* beta-Si₃N₄ (P6₃/m, hexagonal), Ga replacing Si (Ga_Si), uncharged, spin moment 1 μB per defect, 1e20 defects per cm³: HSE06 (partly with r2SCAN force constants) + T-matrix and Boltzmann transport (remark: the same calculation in r2SCAN missed its lab check; leaves out scattering by the defect's spin or reorientation; this method makes the pure crystal's conductivity far too high) mean phonon-defect scattering rate τ⁻¹ at a frequency of 2 THz 1.3 ns⁻¹, mean phonon-defect scattering rate τ⁻¹ at a frequency of 3 THz 22 ns⁻¹, mean phonon-defect scattering rate τ⁻¹ at a frequency of 4 THz 77 ns⁻¹, mean phonon-defect scattering rate τ⁻¹ at a frequency of 6 THz 230 ns⁻¹, mean phonon-defect scattering rate τ⁻¹ at a frequency of 8 THz 180 ns⁻¹, mean phonon-defect scattering rate τ⁻¹ at a frequency of 12 THz 150 ns⁻¹
* β-Ga2O3 (C2/m), interstitial Fe, charge +3, 5 unpaired electrons, no free-carrier scattering, 1e20 defects/cm³: HSE06 (partly with r2SCAN force constants) + T-matrix and Boltzmann transport (remark: the same calculation in r2SCAN missed its lab check on dopants that give free carriers; the defect's scattering is probably a little low; leaves out scattering by the defect's spin or reorientation; the longest shear waves are probably too slow; rough, as a distortion around the defect is nearly unstable) mean phonon-defect scattering rate τ⁻¹ at a frequency of 1 THz 4.5 ns⁻¹
* wurtzite zinc oxide (P63mc, no. 186), K substitutional on Zn, defects of charge -1 at 1 × 10²⁰ cm⁻³, no scattering by free electrons or holes: r2SCAN + T-matrix and Boltzmann transport (remark: this method missed its lab check on dopants that give free carriers; the defect's scattering is probably a little low; the longest shear waves are probably too slow) mean phonon-defect scattering rate τ⁻¹ at a frequency of 0.5 THz 0.11 ns⁻¹, mean phonon-defect scattering rate τ⁻¹ at a frequency of 1 THz 1.5 ns⁻¹